Computed values

formula & space group & theory & remark & excess enthalpy over a mechanical mixture of I4mm TaNbWC₃ and I4mm VNbWC₃ [meV/atom] \\
\hline
TaVNb₂W₂C₆ & Amm2 & PBEsol & doubtful: the cell and its end members may not have kept one structure & 5.272 \\